Calculations on As4 Cd1 Cu1 Ge2 (I-4) (biaxially strained by +2.4% in the (001) plane, cell otherwise fixed) with r²SCAN (remark: doubtful: the average over energy may be far from the value at the Fermi level itself, and can even change the other way) yield an electronic density of states near the Fermi level (within about 0.2 eV) of 0.491 states/eV per atom.
Calculations on Nb2 W5 (R-3m) with r²SCAN yield an electronic density of states near the Fermi level (within about 0.2 eV) of 0.389 states/eV per atom.
With r²SCAN, we obtain for Ni4 Pd5 (Immm) (+2% uniaxial strain parallel to [100]) an electronic density of states near the Fermi level (within about 0.2 eV) of 0.902 states/eV per atom, a spin polarization ratio near the Fermi energy of -70.81 %, a max. atomic spin moment ms of 1.015 μB, a total energy per atom referenced to zero strain of 2.110 meV atom⁻¹ and a tension-positive uniaxial stress of 2.639 GPa.
Calculations on C3 Lu2 Mo2 (C2/m) with PBEsol+SOC yield an electronic density of states near the Fermi level (within about 0.2 eV) of 0.315 states/eV per atom.
When unstrained FePt3 (Cu3Au type, Pm-3m) is measured, the ordered moment is 3.3 μB (for Fe, atomically ordered, neutron diffraction). Calculations on L12 FePt3 (Pm-3m) (+1.6% uniaxial strain parallel to [111]) with mBEEF (remark: not the ground state) yield an electronic density of states near the Fermi level (within about 0.2 eV) of 0.837 states/eV per atom, an average vF of 4.091 10⁵ m/s, a spin polarization ratio near the Fermi energy of -21.34 %, a max. atomic spin moment ms of 3.500 μB, a total energy per atom referenced to zero strain of 3.287 meV atom⁻¹ and a tension-positive uniaxial stress of 4.705 GPa.
Calculations on CoPd2 (I4/mmm) with rSCAN yield an electronic density of states near the Fermi level (within about 0.2 eV) of 0.718 states/eV per atom, an average vF of 4.585 10⁵ m/s, a spin polarization ratio near the Fermi energy of -59.77 % and a max. atomic spin moment ms of 2.207 μB.
With EV93, we obtain for NbCrIr6 (P4/mmm) an electronic density of states near the Fermi level (within about 0.2 eV) of 0.663 states/eV per atom, a spin polarization ratio near the Fermi energy of 37.84 % and a max. atomic spin moment ms of 2.028 μB.
Calculations on Sr2ZrRuO6 (I4/m) with r²SCAN yield an electronic density of states near the Fermi level (within about 0.2 eV) of 0.277 states/eV per atom, a spin polarization ratio near the Fermi energy of -100 % and a max. atomic spin moment ms of 1.268 μB.
With AM05, we obtain for C5 Ti1 V4 (R-3m) (under 1.5 GPa) an electronic density of states near the Fermi level (within about 0.2 eV) of 0.415 states/eV per atom.
Calculations on Al5 Co2 Ni1 (R-3m) (under 3 GPa) with r²SCAN yield an electronic density of states near the Fermi level (within about 0.2 eV) of 0.629 states/eV per atom, a spin polarization ratio near the Fermi energy of -55.05 % and a max. atomic spin moment ms of 1.606 μB.
With r²SCAN, we obtain for Sc1 Si2 (Cmcm) (+3% [010]/[100] shear strain) an electronic density of states near the Fermi level (within about 0.2 eV) of 0.358 states/eV per atom, a total energy per atom referenced to zero strain of 3.953 meV atom⁻¹ and a shear stress component of 2.485 GPa.
With HSEsol, we obtain for Ga3 Ir1 Nb2 (R-3m) an electronic density of states near the Fermi level (within about 0.2 eV) of 0.449 states/eV per atom.
Calculations on Co3 Fe1 Pt1 (P21/m) with HISS (remark: doubtful: the cells may be in different spin or electronic states, so their differences needn't come from the stated change) yield an electronic density of states near the Fermi level (within about 0.2 eV) of 0.245 states/eV per atom, a spin polarization ratio near the Fermi energy of -27.91 % and a max. atomic spin moment ms of 3.330 μB.
With vdW-DF2, we obtain for C2 Co1 Pu1 (Amm2) an electronic density of states near the Fermi level (within about 0.2 eV) of 1.479 states/eV per atom, an average vF of 0.771 10⁵ m/s, a spin polarization ratio near the Fermi energy of 91.37 % and a max. atomic spin moment ms of 5.029 μB.
Calculations on Fe1 Nb6 Sb2 (P-62m) (at the lattice parameters of Nb6FeBi2) with LDA yield an electronic density of states near the Fermi level (within about 0.2 eV) of 0.775 states/eV per atom.
Calculations on L21 Ni2CuSn (+3% uniaxial deformation along [110], cell otherwise fixed) with r²SCAN yield an electronic density of states near the Fermi level (within about 0.2 eV) of 0.541 states/eV per atom, an average vF of 6.223 10⁵ m/s, a total energy per atom referenced to zero strain of 9.013 meV atom⁻¹ and a tension-positive uniaxial stress of 7.133 GPa.
Calculations on Ni2 Si1 (Fm-3m) (at the lattice parameters of Pd2Si) with PBEsol yield an electronic density of states near the Fermi level (within about 0.2 eV) of 0.836 states/eV per atom, an average vF of 3.946 10⁵ m/s and a max. atomic spin moment ms of 0.000 μB.
With MS-B86bl, we obtain for W (Im-3m) an electronic density of states near the Fermi level (within about 0.2 eV) of 0.457 states/eV per atom and an average vF of 8.371 10⁵ m/s.
With WC, we obtain for As2 Ni3 Te2 (C2/m) (remark: doubtful: the average over energy may be far from the value at the Fermi level itself, and can even change the other way) an electronic density of states near the Fermi level (within about 0.2 eV) of 0.568 states/eV per atom.
Calculations on Co1 Ni1 Si2 W2 (R-3m) (at the lattice parameters of Ta2CoNiSi2) with AM05 yield an electronic density of states near the Fermi level (within about 0.2 eV) of 1.071 states/eV per atom.
Calculations on hcp Cr (P63/mmc) with r²SCAN yield an electronic density of states near the Fermi level (within about 0.2 eV) of 1.249 states/eV per atom, an average vF of 3.655 10⁵ m/s and a ΔE vs. BCC of 466.7 meV atom⁻¹.
With OFR2, we obtain for Pb2RuTaO6 (P4/mmm) (-2% biaxial strain in the (110) plane) an electronic density of states near the Fermi level (within about 0.2 eV) of 0.267 states/eV per atom, a spin polarization ratio near the Fermi energy of -62.48 % and a max. atomic spin moment ms of 0.744 μB.
With revTPSS, we obtain for H3 I1 Pb2 (P-3m1) an electronic density of states near the Fermi level (within about 0.2 eV) of 0.029 states/eV per atom.
Calculations on MAX-phase Nb2GaC (+2.4% uniaxial deformation along [11-20], cell otherwise fixed) with PBEsol yield an electronic density of states near the Fermi level (within about 0.2 eV) of 0.444 states/eV per atom, a total energy per atom referenced to zero strain of 8.219 meV atom⁻¹ and a tension-positive uniaxial stress of 7.461 GPa.